First-principles data

With HSE06-D3(BJ)//r2SCAN+rVV10, we obtain for the etch step (*O)2SiF2 + HF(g) → (*O)SiF3 + *OH (HF breaking the Si-O back bond, with a neighbouring group of the surface as the proton's relay) on amorphous SiO2 surface with an OH density of 4.1 nm⁻² (at a site where one Si atom starts bonded to F at 1.58, F at 1.58, O at 1.59, O at 1.61 Å, 1.45 nm² cell) (remark: r2SCAN+rVV10 missed its lab check on barriers; one patch of a glass that a learned potential made; one site of one small amorphous model; the surface is metastable, as it has a lower form) a reverse barrier of 2.24 eV.

Calculations on a Si dangling bond (backed by three Si, a centre of the Pb family) near the interface of SiO2 on Si0.75Ge0.25(110) pseudomorphic to Si (0.7 Å into the Si0.75Ge0.25 from interface 2, total charge 0, reaction: Si-H → H in one of that atom's back bonds) with HISS (remark: one path at one site in one model; the end is hardly a minimum; the same calculation in HSE06 missed its lab check) yield a reverse barrier of 0.03 eV and a reaction energy (final less initial state) of 2.14 eV.

With r2SCAN+rVV10, we obtain for the etch step (*Ge)GeBr3 + HBr(g) → *GeH + GeBr4(g) (HBr breaking the last Ge-Ge back bond; once the site has reacted with 2 Br2) on Br-Ge(100) surface (2×1, 1 Br on each dimer atom) (1.28 nm² cell) (remark: this method missed its lab check on barriers; a barrierless path may exist; a higher saddle may lie on the way; includes the strain of a crowded layer; may include the relief of strain in an etched pit; other bonds change too; the saddle covers only a later part of the step; the saddle covers only part of the step) a reverse barrier (from the adsorbed products) of 2.21 eV.

Calculations on the etch step F(g) → F (on its neighbour Si), with the surface's Si-Si (the named bond) parted (the first reaction of F• near the Si-Si dimer bond of (*Si)2(*SiCl)SiCl) on Si(100)-(2×1) slab fully Cl-capped at the dimers, one Cl per dimer atom (1.18 nm² cell) with r2SCAN+rVV10 (remark: this method missed its lab check on barriers; a barrierless path may exist; a lower path may exist; another bond may react more easily; its electronic state is in doubt; semilocal DFT tends to lower or remove radicals' barriers; the etchant has already bound at the start; the saddle covers only part of the step; the saddle may be that of another motion) yield a reverse barrier of 1.37 eV.